Simulation summary

| Compound | System | Functional | Remark | Average Born effective charge of La along the a axis [e] | Site-averaged b-axis Born effective charge of lanthanum [e] | ⟨Z*cc⟩ of La [e] | Average Born effective charge of Lu along the a axis [e] | Site-averaged b-axis Born effective charge of lutetium [e] | ⟨Z*cc⟩ of Lu [e] |
|---|---|---|---|---|---|---|---|---|---|
| perovskite-phase LaLuO3 | (001) film at 0% biaxial strain, space group Pnma, pseudocubic axes a ≤ b | PBEsol on r²SCAN+rVV10 geometries | not checked against measurements | 4.30 | 3.81 | 4.30 | 3.84 | 3.79 | 3.84 |